Calculated properties

With LDA (VWN), we obtain for tetragonal intermetallic LuPb2 in I4/mmm, No. 139 a density of states within about 0.2 eV of the Fermi level of 0.934 states/eV per atom and a mean Fermi velocity of 5.930 10⁵ m/s. Calculations on the tetragonal intermetallic AgCu4Zn5(110) surface in P4/mmm, No. 123 (8.1 Å thick) with LDA (remark: doubtful) yield a density of states within about 0.2 eV of the Fermi level of 0.263 states/eV per atom. With HSE06, we obtain for the (010) surface of SrMgAu in Pnma (6.7 Å film) a density of states within about 0.2 eV of the Fermi level of 0.479 states/eV per atom. With r2SCAN, we obtain for the (101) surface of Mg4Sc5Rh in P4/mmm (9.6 Å film) (remark: doubtful) a density of states within about 0.2 eV of the Fermi level of 1.229 states/eV per atom.